crystal; system; functional; remark; highest overall climb for the wall to pass the defect (easier direction) [eV]; highest overall climb for the wall to pass the defect (harder direction) [eV]
paired Al_Hf and V_O at the 180° DW on (010) in o-Hf0.5Zr0.5O2 (Pca2_1); tetragonal pattern preserved, polar layers aligned, layered cation ordering along c, charge state +1, defect at (0, 0, 0) and (-0.25, -0.25, -0.25) in the nonpolar parent cell, 3-fold coordinated O site, one defect per 53 Å² of wall area, wall motion with O remaining inside its cation tetrahedron; r2SCAN+rVV10; "not checked against measurements; the defect partly reverses its neighbours; the wall slides freely from some places; only estimated from the clean wall's barrier; uncorrected for its images' field, which can attract the wall"; 1.066; 1.714